r2SCAN meta-GGA predicts that GaAgCa (space group C2/m) has a formation energy of -0.4 eV per atom.
r2SCAN meta-GGA predicts that Ir2Ra3H12 (space group P-3m1) has a formation energy of -0.6 eV per atom.
r²SCAN+U predicts that Nb4Ta4Mn4MgO24 (space group P2) has a magnetic moment of 0.0 μB/atom.
r²SCAN+rVV10 predicts that C5H6N4O (space group P21) has an average QTAIM charge of C of 0.70 e, an average QTAIM charge of H of 0.31 e, an average QTAIM charge of O of -0.80 e and an average QTAIM charge of N of -1.14 e.
r2SCAN meta-GGA gives Al8Cu4Sm (space group I4/mmm) a Sm 5d projected DOS at the Fermi level (states/eV per Sm atom) of 0.58, a Cu 3d projected DOS at the Fermi level (states/eV per Cu atom) of 0.064 and an Al 3p projected DOS at the Fermi level (states/eV per Al atom) of 0.17.
r²SCAN+rVV10 predicts that USc2K3Te6 (space group C2/m) has an E(VB) − E(VB−1) in the spin channel of the valence-band maximum of 0.00 eV.
r2SCAN meta-GGA predicts that half-Heusler SnPdTi has a C11 of 186 GPa, a C12 of 104 GPa and a C44 of 63.3 GPa.
r²SCAN shifted to the HSE06 gap gives MgV2O6 (magnesium metavanadate) (space group P21) an optical absorption edge at 1 μm⁻¹ (direct transitions only) of 3.29 eV, a theoretical offset of the absorption onset above the band gap of 0.52 eV, an optical absorption edge at 10 μm⁻¹ (direct transitions only) of 3.49 eV, an optical absorption coefficient for vertical transitions at a wavelength of 589 nm of 0.00 per μm and a theoretical maximum power conversion efficiency of a 0.5 μm thick solar cell from direct absorption of 2.8 %.
r2SCAN meta-GGA predicts that V5CP2 (space group Pbam) has a hyperbolic bandwidth of 0.00 eV and an average interband contribution to Im(ε) in the 800–2500 nm range of 53.
r2SCAN meta-GGA predicts that Sn-119 Mossbauer data on Sn3Rh4La2As (space group P-4m2) has a site-averaged isomer shift δIS (CaSnO3 or SnO2 reference) of 1.71 mm/s.
r²SCAN+rVV10 shifted to the HSE06 gap gives BeRbCsCl4 (space group P21/m) a n∞ of 1.64, an electronic contribution to the dielectric constant of 2.69, an index of refraction at 589 nm of 1.66, a zero-frequency electronic birefringence Δn(0) of 0.004, a Δn at 589 nm of 0.004 and a reciprocal dispersive power of 55.
r²SCAN+rVV10 gives GaLaSrS4 (space group P21/m) an electron occupation of the 3p subshell per sulfur atom of 4.8 and a VBM-referenced center of mass of the occupied S 3p partial DOS of -2.16 eV.
r2SCAN meta-GGA predicts that In2NiMg (space group Cmcm) has an electronic DOS at the Fermi energy of 0.34 per eV per atom.
r2SCAN meta-GGA predicts that Zn2As2O7 (space group C2/c) has a B/G of 2.21, a P-wave velocity VP of 5.46 km/s, a transverse sound velocity of 2.90 km/s, a vm of 3.24 km/s, a characteristic Debye temperature Θ of 419 K and a theoretical minimum κL of 1.2 W/(m K).
r2SCAN meta-GGA gives HgCu2SiTeS3 (space group Cm) a mean Bader basin volume V_Bader of Cu of 14.6 Å³, a mean Bader basin volume V_Bader of Hg of 24.9 Å³, a mean Bader basin volume V_Bader of Si of 8.4 Å³, a mean Bader basin volume V_Bader of Te of 32.7 Å³ and a mean Bader basin volume V_Bader of S of 25.0 Å³.
r2SCAN meta-GGA gives Sn6Ni4Mg (space group I-42m) a wavelength of the dip in reflectivity of 480 nm and a minimum reflectance of the dip of 51 %.